Calculations on In substituting for Hg in HgSbTeI (space group Cm) (1 in 6) with DFT-HSE06 (remark: doubtful: it includes the strain energy of another functional's geometry) yield a substitutional energy of 0.54 eV. With mBEEF, we obtain for Hg incorporated on the Al sublattice in chalcopyrite AgAlTe2 (1 in every 8 substituted) (remark: doubtful: it includes the strain energy of another functional's geometry) a substitutional energy of 1.55 eV. Calculations on Y incorporated on the Ca sublattice in orthorhombic CaAgGe2 (calcium silver germanide) (space group #62) (1 in every 8 substituted) with DFT-r2SCAN yield a substitutional energy of -0.37 eV. Calculations on La incorporated on the Ba sublattice in orthorhombic BaSc2ZrO6 (barium scandium zirconium oxide) (space group #31) (1 in every 4 substituted) with r2SCAN+rVV10 (remark: doubtful: it includes the strain energy of another functional's geometry) yield a substitutional energy of 0.26 eV. With PET-OMAD-S (machine-learned potential), we obtain for Zn substituting for Ga (10-fold site) in YRuGa3 (space group Pm-3m) (1 in 18) a substitutional energy of 0.43 eV. Calculations on Se substituting for O (site 1 of 4) in CaGa4O7 (space group C2/c) (1 in 14) with DFT (LDA) (remark: doubtful: it includes the strain energy of another functional's geometry) yield a substitutional energy of 4.31 eV. With optB88-vdW, we obtain for In substituting for Pd in PdSe2 (space group Pa-3) (1 in 8) (remark: doubtful: it includes the strain energy of another functional's geometry) a substitutional energy of 0.16 eV. With MS-PBEl, we obtain for Si incorporated on the As sublattice (site 2 of 2) in rhombohedral In7As4Sb3 (space group #146) (1 in every 8 substituted) (remark: doubtful: it includes the strain energy of another functional's geometry) a substitutional energy of 1.57 eV. With DFT-PBEsol, we obtain for Li substituting for Pd (14-fold site) in Sc4IrPd3 (space group P4/mmm) (1 in 12) a substitutional energy of 1.77 eV. Calculations on Ge incorporated on the P sublattice in trigonal GaAl3PAs3 (space group #156) (1 in every 4 substituted) with r2SCAN+D3(BJ) yield a substitutional energy of 2.40 eV. Calculations on Lu substituting for Y in Y2CuO4 (space group Cmce) (1 in 8) with DFT-r2SCAN yield a substitutional energy of 0.15 eV. Calculations on Si incorporated on the P sublattice in tetragonal GaAl4P4As (space group #82) (1 in every 16 substituted) with BLYP (remark: doubtful: it includes the strain energy of another functional's geometry) yield a substitutional energy of 2.42 eV. Calculations on Pt incorporated on the Ni sublattice in monoclinic intermetallic RhNiCu2Al4 (space group #5) (1 in every 4 substituted) with r2SCAN+rVV10 yield a substitutional energy of -0.66 eV. With MACE-MPA-0+D3(BJ) (machine-learned potential), we obtain for N incorporated on the O sublattice (site 4 of 4) in orthorhombic SrPbHf2O6 (strontium lead hafnium oxide) (space group #38) (1 in every 18 substituted) a substitutional energy of 4.58 eV. With r2SCAN+rVV10, we obtain for Sb incorporated on the Mo sublattice (8-fold site) in a sheet of MoSTe (1 in every 12 substituted) a substitutional energy of 4.67 eV. Calculations on I incorporated on the Se sublattice (next to 2 Bi and 1 Sb) in triclinic BiSbSe2Te (space group #2) (1 in every 12 substituted) with r2SCAN+D3(BJ) yield a substitutional energy of 0.32 eV. With DFT (LDA), we obtain for Bi incorporated on the Ge sublattice (site 1 of 4) in trigonal Ge4Si5C3 (space group #156) (1 in every 12 substituted) a substitutional energy of 1.17 eV. With DFT-r2SCAN, we obtain for Pb incorporated on the In sublattice in a sheet of InGaSeTe (1 in every 9 substituted) a substitutional energy of 1.18 eV. Calculations on Rh incorporated on the Ir sublattice in cubic IrAs3 (iridium arsenide) (space group #204) (1 in every 8 substituted) with DFT-HSE06 (remark: doubtful: it includes the strain energy of another functional's geometry) yield a substitutional energy of -0.11 eV. Calculations on Cl substituting for S in Y6ZnTe3S2 (space group C2/m) (1 in 6) with DFT-PBEsol yield a substitutional energy of 1.38 eV. With DFT-PBEsol, we obtain for Ba incorporated on the Ca sublattice (next to 5 Ca, 8 Mg and 1 Sc) in tetragonal intermetallic Ca3Mg4Sc (space group #123) (1 in every 12 substituted) a substitutional energy of 0.21 eV. With r2SCAN+SOC, we obtain for Sb substituting for Nb in rock-salt NbC (space group Fm-3m) (1 in 16) a substitutional energy of 6.15 eV. With DFT-r2SCAN, we obtain for Hg incorporated on the Bi sublattice in hexagonal Bi2Si3O9 (space group #176) (1 in every 4 substituted) a substitutional energy of 4.91 eV. With DFT-HSE06, we obtain for Ga incorporated on the Al sublattice (4-fold site) in hexagonal intermetallic Ba5Al5Sn (space group #187) (1 in every 20 substituted) a substitutional energy of -0.22 eV. With AM05, we obtain for Co incorporated on the Mn sublattice in rhombohedral intermetallic LaMnAl3 (space group #166) (1 in every 7 substituted) (remark: doubtful: it includes the strain energy of another functional's geometry) a substitutional energy of -0.72 eV. Calculations on Ge incorporated on the C sublattice (site 2 of 5) in orthorhombic Zr2Ta2MoC5 (zirconium tantalum molybdenum carbide) (space group #44) (1 in every 15 substituted) with DFT-PBEsol (remark: doubtful: it relaxed to a cell whose proportions differ from the given one's by over 8%) yield a substitutional energy of 2.19 eV. Calculations on Sb incorporated on the S sublattice in rhombohedral Ba3Cr2S6 (barium chromium sulfide) (space group #167) (1 in every 24 substituted) with DFT-r2SCAN (remark: not the ground state) yield a substitutional energy of 3.18 eV. With TM, we obtain for As substituting for Ge in Mg2YCu2Ge2 (space group R-3m) (1 in 14) (remark: doubtful: it includes the strain energy of another functional's geometry) a substitutional energy of 0.01 eV. With DFT-HSE06, we obtain for Se incorporated on the C sublattice (4-fold site) in rhombohedral Al8C3N4 (space group #166) (1 in every 12 substituted) a substitutional energy of 0.93 eV. With DFT (LDA), we obtain for Sc incorporated on the Ni sublattice in tetragonal Ni2B (nickel boride) (space group #140) (1 in every 16 substituted) a substitutional energy of -0.19 eV. Calculations on Tl incorporated on the In sublattice (2-fold site) in tetragonal intermetallic IrIn3 (space group #136) (1 in every 24 substituted) with DFT-PBEsol yield a substitutional energy of 0.49 eV. Calculations on F incorporated on the Cl sublattice in rhombohedral RbRuCl6 (rubidium ruthenium chloride) (space group #166) (1 in every 24 substituted) with DFT-PBEsol yield a substitutional energy of -1.53 eV.